Simulation summary

Crystal, Theory, Remark, Activation barrier from the separately adsorbed reactants [eV]
the reaction (EtCp)* + O* → cyclo[C(CH2CH2)CHCHCHCH]* + OH* on Ru(10-11), rev-vdW-DF2, this method missed its lab check, 1.48
reaction CCHCHCHCHCC* + O* → CCHCHCCHCC* + OH* on the Mo(110) surface, r²SCAN+rVV10//rev-vdW-DF2, the same calculation in rev-vdW-DF2 missed its lab check, 1.69